Simulation summary

According to LAK on r2SCAN geometries, an H atom (neighbours In at 1.70 Å (which has 3 O); nearest O at 3.18 and 3.24 Å; H at 2.27 Å) at an O vacancy holding two H (charge 0; as two H on metals; the missing O was bonded to 2 In and 1 Ga; nearest metals Ga at 1.9 Å, In at 2.3 Å, In at 2.3 Å, In at 3.5 Å and Zn at 4.0 Å) in amorphous InGaZnO4 of low density (4.75 g/cm³) (remark: such values missed their lab check, which had only other elements; a learned potential made the glass) has a NQCC C_Q for ²H of 0.070 MHz and a quadrupolar asymmetry parameter ηQ of 0.01.